[DFT-PBEsol] In₅N₃Sb₂ (space group R3̄m): cell volume per atom = 18.2 A^3/atom